First-principles data

| Compound | Space group | Case | Method | Remark | Density of states within about 0.4 eV of the Fermi level [states/eV per atom] |
|---|---|---|---|---|---|
| In15HfPt24 | P-6m2 | - | r2SCAN+D3(BJ)-ATM+SOC | - | 0.257 |
| Zn2Pt7 | P-31m | - | MS2 | - | 0.710 |
| WHg2TlF6 | Immm | S substituting for F (site 1 of 2), 1 in 18 | r2SCAN+SOC | - | 0.563 |
| Ga2CuPtY | P4/nmm | Au_Pt, substitution level 1/6 | r2SCAN+SOC | - | 0.452 |
| ZrTe3 | P2_1/m | Hf_Zr, substitution level 1/8 | vdW-DF2 | doubtful | 0.304 |
| Al8Ni4Mg | C2/m | Ni_Al× (14-fold site), periodic cell with 26 atoms | r²SCAN | - | 0.368 |
| Zr5Ge4 | P63/mcm | Mo substituting for Zr (8-fold site), 1 in 20 | HSE06 | - | 0.323 |
| damiaoite (In2Pt) | - | Cd_In, substitution level 1/16 | r²SCAN | - | 0.392 |